Computed values

Crystal; Symmetry; Case; Theory; Remark; Result
Ag3 Mg4(100); I4/mmm; 5.0 Å film; r2SCAN; doubtful; density of states N(E) averaged over approximately E_F ± 0.2 eV 0.357 states/eV per atom
MgNiP; P4/nmm; (100) surface, 7.5 Å film; r2SCAN; -; density of states N(E) averaged over approximately E_F ± 0.2 eV 0.544 states/eV per atom
Au1 Bi1 Cu1 In1; P3m1; -; rev-vdW-DF2; -; "density of states N(E) averaged over approximately E_F ± 0.2 eV 0.337 states/eV per atom; Fermi-surface average of v_F 10.38 10⁵ m/s"
Ag1 Ba1 Si1; -; (11-20)-cut slab, about 11 Å thick (on the ordered crystal's own axes); HSE06; -; density of states N(E) averaged over approximately E_F ± 0.2 eV 0.665 states/eV per atom